FeCo4Al (P3m1) by DFT (r2SCAN) -> net spin moment 1.61 Bohr magnetons per atom
cubic double perovskite lead lutetium tantalate by hybrid DFT (HSE06) -> formation energy per atom -2.34 eV per atom
Rh18Zn10GeB8 (P4/mbm) by DFT (r2SCAN) -> formation energy per atom -0.48 eV per atom
Pt5Ge2 (C2/c), (100) surface by DFT (r2SCAN) (remark: on (100), next to Pt) -> kinetic barrier to dissociation of surface-bound CH4 with the r2SCAN meta-GGA 1.21 eV, activation barrier Ea for dissociative adsorption of CH4(g) calculated with the r2SCAN functional 1.132 eV, r2SCAN final-state (FS) energy of CH4 split into neighbouring adsorbates 0.77 eV, DFT-r2SCAN transition-state energy for bond cleavage in CH4 1.13 eV
Co12Ni17 (I-43m) by DFT (r2SCAN) -> bulk modulus B 213 GPa
In2Ga4O9 (C2/m) by TASK -> calculated TASK lowest direct band gap minus fundamental band gap 0.00 eV
Sr11LaFe6Mo6O36 (P1) by r2SCAN+U -> largest atomic magnetic moment 3.95 μ_B, saturation magnetization 0.36 T
ordered CdSe0.8S0.2 (P3m1) by r2SCAN+rVV10 -> net spin moment 0.00 Bohr magnetons per atom